Computed values

Calculations on ordered Ge2.5Si0.5N4 (space group #6) with PBEsol (remark: doubtful) yield a hole mass (harmonic mean over directions) of 7.010 m_e. Calculations on zinc-blende Si0.5Ge0.5 (under uniaxial strain of +2% in the [111] direction, other dimensions fixed) with optB86b-vdW yield a hole mass (harmonic mean over directions) of 0.133 m_e, an energy relative to the unstrained cell of 4.354 meV/atom and a uniaxial stress, positive in tension of 3.267 GPa. Calculations on cubic perovskite YAlO3 (space group Pm-3m) with WC yield a hole mass (harmonic mean over directions) of 0.732 m_e. Calculations on NaAuSe (space group #67) with rev-vdW-DF2 yield a hole mass (harmonic mean over directions) of 1.003 m_e. With TASK, we obtain for Cd5Hg3Te8 (space group Cm) a hole mass (harmonic mean over directions) of 0.172 m_e. Calculations on Cd4PTe2Br (space group #25) (+0.8% uniaxial strain parallel to [100]) with PBE (remark: doubtful: the gap is so narrow that the bands may be inverted) yield a hole mass (harmonic mean over directions) of 0.334 m_e. Calculations on ordered W0.75Mo0.25S2 (space group #25) (biaxially strained by +0.8% in the (010) plane) with rev-vdW-DF2 yield a hole mass (harmonic mean over directions) of 0.618 m_e. Calculations on TiSn5N8 (space group F-43m) with PBEsol (remark: doubtful) yield a hole mass (harmonic mean over directions) of 0.855 m_e. Calculations on Sr2TiSnO6 (space group #99) (biaxially strained by +1.5% in the (001) plane) with RPBE (remark: doubtful) yield a hole mass (harmonic mean over directions) of 1.109 m_e. With PBE, we obtain for ordered CuAl0.5Ga0.5O2 (space group #164) (remark: doubtful) a hole mass (harmonic mean over directions) of 4.228 m_e. With PBE+D3(BJ), we obtain for cinnabar (HgS) (space group P3221) (-2.25% biaxial strain in the (10-10) plane, other dimensions held) a hole mass (harmonic mean over directions) of 0.905 m_e, an energy relative to the unstrained cell of 5.433 meV/atom and a mean in-plane stress, positive in tension of -1.692 GPa. With PBE+D3(BJ), we obtain for Ga2AlPAs2 (space group #6) (+2% (001) biaxial strain, out-of-plane dimension fixed) a hole mass (harmonic mean over directions) of 0.141 m_e. With WC, we obtain for HfSi3O8 (space group #5) (-0.8% uniaxial strain parallel to [001]) (remark: doubtful) a hole mass (harmonic mean over directions) of 2.774 m_e. With PBEsol, we obtain for M'-YTaO4 a hole mass (harmonic mean over directions) of 1.971 m_e. With AM05, we obtain for YSc2In2N5 (space group #44) (remark: doubtful) a hole mass (harmonic mean over directions) of 0.366 m_e. With LDA, we obtain for SnPbS4 (space group I-4) a hole mass (harmonic mean over directions) of 0.254 m_e. With PBE+D3(BJ), we obtain for W2Mo2SSe7 (space group P3m1) a hole mass (harmonic mean over directions) of 0.986 m_e. Calculations on rock-salt RbBr (space group #225) with LDA yield a hole mass (harmonic mean over directions) of 1.249 m_e. With PBE, we obtain for a 2D form of ordered In0.375Ga0.625Se (+1% equibiaxial in-plane strain) a hole mass (harmonic mean over directions) of 2.329 m_e, an energy relative to the unstrained cell of 1.545 meV/atom and a mean in-plane stress, positive in tension of 0.699 N/m. Calculations on NaLiTe (space group #129) with r2SCAN yield a hole mass (harmonic mean over directions) of 0.529 m_e, a shear modulus (Hill average) of 15.87 GPa, a Young's modulus (Hill average) of 39.26 GPa, an elastic constant C11 of 54.10 GPa and an elastic constant C12 of 5.31 GPa. Calculations on CaAl2TiO6 (space group #123) with PBEsol yield a hole mass (harmonic mean over directions) of 0.605 m_e. With PBEsol, we obtain for CsMgBiH6 (space group #156) a hole mass (harmonic mean over directions) of 1.588 m_e. With r2SCAN, we obtain for orthorhombic PbCl2 (biaxially strained by +2.25% in the (010) plane) (remark: doubtful) a hole mass (harmonic mean over directions) of 2.581 m_e. With r2SCAN, we obtain for Al2ZrO5 (space group Cmcm) a hole mass (harmonic mean over directions) of 1.183 m_e.